First-principles data

PET-OMAD-S (machine-learned potential) run on orthorhombic Al5InSb6 (space group C222) finished: mean atomic volume = 29.9 Å³/atom
r2SCAN+SOC run on tetragonal InTaMg2 (space group P4/mmm), fixed Mg2HfIn cell finished: D(E) averaged from about 0.2 eV below to about 0.2 eV above EF = 0.359 states/eV per atom, mean carrier speed at the Fermi energy = 4.857 10⁵ m/s
r²SCAN run on NbRu2Al (space group Fm-3m), +1.6% uniaxial strain along [001] finished: mass per unit volume = 9.106 g/cm3, mean NN distance = 2.672 angstrom, shortest Ru–neighbor distance in the first coordination shell = 2.672 angstrom, longest Ru bond length in the first coordination shell = 2.672 angstrom, mean ε_trans = -0.405 %
HSE06 run on monoclinic InCdLiSe3 (space group Cm) finished: computed E_gap = 2.03 eV